- CrCo2PdN [P4/mmm]: PBEsol+DMFT maximum dynamically screened moment of a d shell in the paramagnetic state 3.053 Bohr magnetons, maximum instantaneous local moment of a d shell 3.413 Bohr magnetons
- Br4 Cs1 F2 Tl1 V1 [I-4m2]: DD-r2SCANH computed band gap 3.62 eV